First-principles data

| compound | symmetry | case | functional | remark | result |
|---|---|---|---|---|---|
| tetragonal Ag4Al | I4/m, no. 87 | - | SevenNet-l3i5 (machine-learned potential) | - | arithmetic mean of the Voigt and Reuss shear moduli 14.69 GPa; VRH-averaged elastic modulus E 41.83 GPa; elastic constant C11 108.2 GPa; elastic constant C12 81.75 GPa; elastic constant C13 84.92 GPa; elastic constant C33 101.1 GPa |
| trigonal N2PU2 | P-3m1, no. 164 | (11-20) facet, film 7.5 angstroms in thickness | DFT (PBEsol) | - | magnetization M 0.45 μB/atom |
| Ti5Al2C3 | R-3m | Cr substituting for Al, 1 in 8 | r2SCAN+rVV10 | - | substitutional energy 1.90 eV |
| monoclinic Sb8Te3 | C2/m, no. 12 | sulfur replacing tellurium (6-fold site), 1/9 substitution | OFR2 | doubtful | DOS near EF (about ±0.4 eV) 0.180 states/eV per atom |